Computed values

Within DFT-r2SCAN, an O atom (bonded to 4 Zn; 3.18 Å from the defect) at an O vacancy holding one H (charge -1; as H on metal; the missing O was bonded to 2 In and 1 Ga; nearest metals In at 1.9 Å, Ga at 1.9 Å, In at 2.4 Å, Zn at 2.6 Å and Zn at 3.3 Å) in amorphous In-Ga-Zn-O (In:Ga:Zn = 2:1:3) (remark: not checked against measurements; a learned potential made the glass; it may ionize in a larger cell; metals trap two of the electrons, and in HSE06 such forms are almost never as stable as charge +1; without the cell's charged background, about 0.2 eV higher per unit of positive charge; with the core hole its sign may differ) is found to have an initial-state chemical shift of the O 1s binding energy from its mean in the defect-free film of 0.14 eV and an O 1s binding energy shift without final-state effects, relative to the same atom in the absence of the defect of 0.07 eV.
An O atom (bonded to 3 In; 3.23 Å from the defect) at two interstitial H from a split H2 (charge 0; as one H on metal and a hydroxyl; the metals nearest to either H are In at 1.7 Å, Ga at 2.5 Å, In at 2.7 Å, In at 2.8 Å and In at 3.0 Å) in amorphous In-Ga oxide (In:Ga = 2:1) was studied in DFT-r2SCAN (remark: not checked against measurements; a learned potential made the glass; with the core hole its sign may differ), where its initial-state chemical shift of the O 1s binding energy from its mean in the defect-free film equals -0.32 eV and its O 1s binding energy shift without final-state effects, relative to the same atom in the absence of the defect equals 0.14 eV.
Within DFT-r2SCAN, an O atom (bonded to 1 Ga and 2 Zn; 3.84 Å from the defect) at an O vacancy holding two H (charge +2; as one H on metal and a hydroxyl; the missing O was bonded to 2 Ga and 1 Zn; nearest metals Ga at 1.7 Å, Zn at 2.0 Å, Ga at 2.9 Å, Zn at 3.0 Å and Ga at 3.3 Å) in amorphous Ga-Zn oxide (Ga:Zn = 1:5) (remark: not checked against measurements; a learned potential made the glass; without the cell's charged background, about 0.2 eV higher per unit of positive charge; with the core hole its sign may differ) is found to have an initial-state chemical shift of the O 1s binding energy from its mean in the defect-free film of -0.21 eV and an O 1s binding energy shift without final-state effects, relative to the same atom in the absence of the defect of -0.07 eV.
Within DFT-r2SCAN, an O atom (bonded to 2 In and 1 Ga; 3.72 Å from the defect) at interstitial H (charge +1; as a hydroxyl; nearest metals Ga at 2.3 Å, In at 2.4 Å, In at 2.6 Å, Ga at 2.7 Å and In at 2.9 Å) in amorphous In-Ga oxide (In:Ga = 1:2) (remark: not checked against measurements; a learned potential made the glass; without the cell's charged background, about 0.2 eV higher per unit of positive charge; with the core hole its sign may differ) is found to have an initial-state chemical shift of the O 1s binding energy from its mean in the defect-free film of 0.11 eV and an O 1s binding energy shift without final-state effects, relative to the same atom in the absence of the defect of 0.05 eV.
Within DFT-r2SCAN, an O atom (bonded to 1 In and 3 Zn; 3.53 Å from the defect) at an O vacancy (charge 0; the missing O was bonded to 1 In and 3 Zn; nearest metals Zn at 1.5 Å, Zn at 1.5 Å, In at 2.1 Å, Zn at 2.5 Å and Zn at 3.0 Å) in amorphous indium zinc oxide with an atomic In:Zn ratio of 1:3 (remark: not checked against measurements; a learned potential made the glass; it may ionize in a larger cell; with the core hole its sign may differ) is found to have an initial-state chemical shift of the O 1s binding energy from its mean in the defect-free film of 0.28 eV and an O 1s binding energy shift without final-state effects, relative to the same atom in the absence of the defect of -0.01 eV.
Within DFT-r2SCAN, an O atom (neighbours In at 2.10 Å (which has 5 O), In at 2.13 Å (5 O), In at 2.20 Å (5 O); 2.62 Å from the defect) at an O vacancy holding one H (charge +1; as H on metal; the missing O was bonded to 4 In; nearest metals In at 2.1 Å, In at 2.2 Å, In at 2.4 Å, In at 2.8 Å and Zn at 3.7 Å) in amorphous In-Zn oxide (In:Zn = 2:1) (remark: not checked against measurements; a learned potential made the glass; the structure isn't a minimum in HSE06; without the cell's charged background, about 0.2 eV higher per unit of positive charge; with the core hole its sign may differ) is found to have an initial-state chemical shift of the O 1s binding energy from its mean in the defect-free film of 0.38 eV and an O 1s binding energy shift without final-state effects, relative to the same atom in the absence of the defect of 0.38 eV.
An O atom (bonded to 3 In and 1 Zn; 2.83 Å from the defect) at an O vacancy (charge 0; the missing O was bonded to 2 In, 1 Ga and 1 Zn; nearest metals Zn at 1.7 Å, Ga at 1.7 Å, In at 2.4 Å, In at 2.4 Å and Ga at 3.3 Å) in amorphous In-Ga-Zn-O (In:Ga:Zn = 4:1:1) was studied in DFT-r2SCAN (remark: not checked against measurements; a learned potential made the glass; with the core hole its sign may differ), where its initial-state chemical shift of the O 1s binding energy from its mean in the defect-free film equals -0.14 eV and its O 1s binding energy shift without final-state effects, relative to the same atom in the absence of the defect equals 0.04 eV.
Within DFT-r2SCAN, an O atom (bonded to 1 In and 3 Zn; 3.98 Å from the defect) at interstitial H (charge -1; as a hydroxyl; nearest metals In at 2.5 Å, In at 2.5 Å, Zn at 2.5 Å, In at 2.6 Å and In at 2.7 Å) in amorphous In-Ga-Zn-O (In:Ga:Zn = 5:1:3) (remark: not checked against measurements; a learned potential made the glass; it may ionize in a larger cell; metals trap two of the electrons, and in HSE06 such forms are almost never as stable as charge +1; includes a lasting rearrangement of the glass; without the cell's charged background, about 0.2 eV higher per unit of positive charge; with the core hole its sign may differ) is found to have an initial-state chemical shift of the O 1s binding energy from its mean in the defect-free film of -0.05 eV and an O 1s binding energy shift without final-state effects, relative to the same atom in the absence of the defect of 0.00 eV.
Within DFT-r2SCAN, an O atom (bonded to 2 Ga and 1 Zn; 2.83 Å from the defect) at interstitial H (charge -1; as H on metal; nearest metals Ga at 1.7 Å, Zn at 1.7 Å, Zn at 2.7 Å, Ga at 3.3 Å and Ga at 3.3 Å) in InGaZnO₄ in the amorphous state (remark: not checked against measurements; a learned potential made the glass; usually not the lowest form at this charge; includes a lasting rearrangement of the glass; without the cell's charged background, about 0.2 eV higher per unit of positive charge; with the core hole its sign may differ) is found to have an initial-state chemical shift of the O 1s binding energy from its mean in the defect-free film of 0.44 eV and an O 1s binding energy shift without final-state effects, relative to the same atom in the absence of the defect of 0.03 eV.
An O atom (bonded to 3 Zn; 3.81 Å from the defect) at an O vacancy holding two H (charge +2; as one H on metal and a hydroxyl; the missing O was bonded to 2 Ga and 1 Zn; nearest metals Ga at 1.8 Å, Zn at 2.2 Å, Ga at 2.9 Å, Zn at 3.1 Å and Ga at 3.2 Å) in amorphous gallium zinc oxide with an atomic Ga:Zn ratio of 1:1 was studied in DFT-r2SCAN (remark: not checked against measurements; a learned potential made the glass; without the cell's charged background, about 0.2 eV higher per unit of positive charge; with the core hole its sign may differ), where its initial-state chemical shift of the O 1s binding energy from its mean in the defect-free film equals -0.75 eV and its O 1s binding energy shift without final-state effects, relative to the same atom in the absence of the defect equals 0.09 eV.
An O atom (bonded to 3 In; 3.74 Å from the defect) at interstitial H (charge +1; as a hydroxyl; nearest metals Zn at 2.4 Å, In at 2.7 Å, In at 2.8 Å, In at 3.0 Å and In at 3.5 Å) in amorphous In-Zn oxide (In:Zn = 5:1) was studied in DFT-r2SCAN (remark: not checked against measurements; a learned potential made the glass; without the cell's charged background, about 0.2 eV higher per unit of positive charge; with the core hole its sign may differ), where its initial-state chemical shift of the O 1s binding energy from its mean in the defect-free film equals 0.01 eV and its O 1s binding energy shift without final-state effects, relative to the same atom in the absence of the defect equals -0.03 eV.
Within DFT-r2SCAN, an O atom (bonded to 3 Ga; to 4 Ga without the defect; 1.79 Å from the defect) at an O vacancy with one H 2.9 Å away (charge -1; as H on metal; the missing O was bonded to 4 Ga; the metals nearest to the vacant site are Ga at 1.4 Å, Ga at 1.5 Å, Ga at 2.4 Å, Ga at 3.5 Å and Ga at 3.8 Å) in amorphous In-Ga oxide (In:Ga = 1:5) (remark: not checked against measurements; a learned potential made the glass; metals trap two of the electrons, and in HSE06 such forms are almost never as stable as charge +1; without the cell's charged background, about 0.2 eV higher per unit of positive charge; with the core hole its sign may differ) is found to have an initial-state chemical shift of the O 1s binding energy from its mean in the defect-free film of -0.59 eV and an O 1s binding energy shift without final-state effects, relative to the same atom in the absence of the defect of -0.36 eV.
An O atom (bonded to 2 In, 1 Ga and 1 Zn; 2.82 Å from the defect) at interstitial H (charge -1; as a hydroxyl; nearest metals Zn at 2.3 Å, In at 2.4 Å, In at 2.5 Å, In at 3.0 Å and In at 3.2 Å) in amorphous In-Ga-Zn-O (In:Ga:Zn = 3:1:1) was studied in DFT-r2SCAN (remark: not checked against measurements; a learned potential made the glass; it may ionize in a larger cell; metals trap two of the electrons, and in HSE06 such forms are almost never as stable as charge +1; without the cell's charged background, about 0.2 eV higher per unit of positive charge; with the core hole its sign may differ), where its initial-state chemical shift of the O 1s binding energy from its mean in the defect-free film equals -0.14 eV and its O 1s binding energy shift without final-state effects, relative to the same atom in the absence of the defect equals -0.08 eV.
An O atom (neighbours Ga at 2.04 Å (which has 5 O), Zn at 2.06 Å (4 O), In at 2.11 Å (4 O), In at 2.26 Å (6 O); 2.77 Å from the defect) at an O vacancy (charge +2; the missing O was bonded to 1 In, 1 Ga and 1 Zn; nearest metals In at 2.3 Å, Zn at 2.7 Å, Zn at 2.7 Å, Ga at 3.2 Å and Ga at 3.4 Å) in amorphous In-Ga-Zn-O (In:Ga:Zn = 4:2:3) was studied in DFT-r2SCAN (remark: not checked against measurements; a learned potential made the glass; includes a lasting rearrangement of the glass; without the cell's charged background, about 0.2 eV higher per unit of positive charge; with the core hole its sign may differ), where its initial-state chemical shift of the O 1s binding energy from its mean in the defect-free film equals 0.42 eV and its O 1s binding energy shift without final-state effects, relative to the same atom in the absence of the defect equals 0.50 eV.
An O atom (bonded to 1 In and 2 Ga; to 2 In and 1 Ga without the defect; 2.46 Å from the defect) at an O vacancy holding two H (charge 0; as two H on metals; the missing O was bonded to 2 In and 2 Ga; nearest metals Ga at 1.6 Å, Ga at 1.9 Å, In at 2.9 Å, In at 3.4 Å and In at 3.5 Å) in amorphous In-Ga-Zn-O (In:Ga:Zn = 3:2:1) was studied in DFT-r2SCAN (remark: not checked against measurements; a learned potential made the glass; includes a lasting rearrangement of the glass; with the core hole its sign may differ), where its initial-state chemical shift of the O 1s binding energy from its mean in the defect-free film equals -0.08 eV and its O 1s binding energy shift without final-state effects, relative to the same atom in the absence of the defect equals 0.84 eV.
Within DFT-r2SCAN, an O atom (bonded to 4 Ga; 3.04 Å from the defect) at interstitial H (charge +1; as a hydroxyl; nearest metals Ga at 2.4 Å, Ga at 2.5 Å, Ga at 2.5 Å, Ga at 2.6 Å and Ga at 3.0 Å) in Ga₂O₃ in the amorphous state (remark: not checked against measurements; a learned potential made the glass; without the cell's charged background, about 0.2 eV higher per unit of positive charge; with the core hole its sign may differ) is found to have an initial-state chemical shift of the O 1s binding energy from its mean in the defect-free film of 0.10 eV and an O 1s binding energy shift without final-state effects, relative to the same atom in the absence of the defect of 0.26 eV.